HISS run on oxygen vacancy near the a-Al2O3/a-SiO2 interface, 3-coordinated site (all Al) in amorphous Al2O3, 2.1 Å away from interface 2 (remark: one site in one model; includes a wider rearrangement of the stack; not converged with the cell's size; a lower structure may be missing; the same calculation in HSE06 missed its lab check) finished: +2/0 trap level above the valence band edge of amorphous Al2O3 = 3.90 eV